orthorhombic Cd2Hg3S3Se2(010) surface (Imm2, orthorhombic), 8.5 Å thick layer by DFT (PBEsol) -> EA 4.67 eV
trigonal indium aluminum arsenide InAlAs2(11-20) surface (P3m1, trigonal), 4.1 Å thick layer by DFT (LDA) -> EA 3.74 eV
cubic chromium tin sulfide Cr4SnS8(001) surface (F-43m, cubic), 5.0 Å thick layer by hybrid DFT (HSE06) -> EA 4.77 eV
ScSbSe2Te, sheet by DFT (r2SCAN) (remark: doubtful) -> EA 3.80 eV
monoclinic copper fluoride CuF3 (C2/m, monoclinic), nanosheet, 1L by rVV10 -> EA 8.73 eV
orthorhombic lutetium titanium oxide Lu2TiO5(001) surface (Cmcm, orthorhombic), 15.4 Å thick layer by hybrid DFT (HSE06) -> EA 1.03 eV
cubic lithium platinum hydride Li2PtH6(111) surface (Fm-3m, cubic), 7.6 Å thick layer by DFT (PBEsol) -> EA 2.91 eV
monoclinic Ag2HgGeSe3Te(010) surface (Cm, monoclinic), 12.6 Å thick layer by DFT (PBEsol) -> EA 4.94 eV
InP (P42/mnm), (001) surface, 10.4 Å film by WC -> EA 4.37 eV [experimental value: InP (F-43m): electron affinity 4.38 eV (p-type)]
orthorhombic lithium ruthenium oxide LiRuO3(001) surface (Pnma, orthorhombic), 10.0 Å thick layer by hybrid DFT (HSE06) (remark: doubtful) -> EA 5.82 eV
MgNiO3 (R-3), (0001) surface, 4.5 Å film by rVV10 -> EA 3.10 eV
hexagonal Y2CS(11-20) surface (P63/mmc, hexagonal), 3.7 Å thick layer by DFT (PBEsol) -> EA 2.12 eV
Cs3IrH6 (Fm-3m), (110) surface, 12.7 Å film by r²SCAN+D3(BJ)+SOC -> EA 1.02 eV
SiTe2, sheet by HSE12 -> EA 3.27 eV
WMo4S4Se6, Te on the Se site (site 1 of 6) in a sheet, site fraction 1/12 by HISS (remark: doubtful) -> EA 4.14 eV
orthorhombic Zn5S3Se2(100) surface (Imm2, orthorhombic), 7.7 Å thick layer by N12 -> EA 3.32 eV
tetragonal Na2LiPSe4(100) surface (I-4, tetragonal), 3.6 Å thick layer by DFT (r2SCAN) -> EA 3.28 eV
Na3TaS4 (I-42m), (100) surface, 9.2 Å film by DFT (PBEsol) -> EA 3.92 eV
trigonal PbClI (P3m1, trigonal), nanosheet, 3 monolayers by hybrid DFT (HSE06) (remark: doubtful) -> EA 3.58 eV
monoclinic Ga3NPSb(010) surface (Cm, monoclinic), 7.5 Å thick layer by GAM -> EA 3.67 eV
orthorhombic cadmium mercury zinc selenide CdHg3ZnSe5(010) surface (Imm2, orthorhombic), 8.5 Å thick layer by hybrid DFT (HSE06) -> EA 4.34 eV
orthorhombic perovskite YScO3(001) surface, 8.1 Å thick layer by HSE12 -> EA 1.64 eV
monoclinic iridium tin sulfide IrSnS4 (P2/m, monoclinic), nanosheet, 2 monolayers by r²SCAN+rVV10 -> EA 5.35 eV
In2Ga3P4As (Cm), (010) surface, 4.0 Å film by MS-PBEl -> EA 3.46 eV